Calculated properties

Within PBEsol, iron(II) aluminate spinel is found to have a formation energy per atom of -2.44 eV/atom. In experiments on it, the formation enthalpy is -470 kcal/mol (298 K).